{"compound": "Ti4ZnInN2", "space_group": "P-6m2, hexagonal", "system": "S at the N position, substitution level 1/8", "method": "DFT-PBEsol", "density of states within about 0.4 eV of the Fermi energy [states/eV per atom]": 0.497}